Calculated properties

Calculations on Ga3SiCN3 [Pm] with r²SCAN yield a rigidity modulus of 115 GPa and an E-modulus of 287 GPa. Calculations on WSb14O24 [P1] with a calculation of effective masses (r2SCAN on HSE06's structure, without spin-orbit coupling) yield a DOS effective mass of electrons mde of 3.43 m_0, a hole density-of-states effective mass of 11.47 m_0, a mean hole effective mass mh* of 38.52 m_0, a smallest splitting between the lowest and next conduction bands near the conduction band minimum of 0.12 eV, a m*e along the lightest axis of 1.71 m_0 and a heaviest principal electron mass of 4.85 m_0. With r²SCAN, we obtain for Dy2Fe14Al3 [R-3m] an atomic volume of 14.1 Å3/atom. With r2SCAN+U, we obtain for Fe3GaO8Zn2 [R-3m] a frequency of the lowest-lying optic mode at the zone centre of 123 cm⁻¹.